the C-site vacancy in the interface region of SiO2 on a 4H-SiC(1-100) substrate (0.2 Å from interface 1 inside the 4H-SiC, coordinated by 1 O and 3 Si) was studied in DFT-HSE06 (remark: one site in one model; shallow levels aren't counted; the defect moves or rebonds away from this site; its rebonding leaves an atom further out short of a bond), where its lowest-formation-energy charge state with the Fermi level at the valence band edge of 4H-SiC equals 1 e and its q at EF = E_CBM (4H-SiC) equals 0.00 e.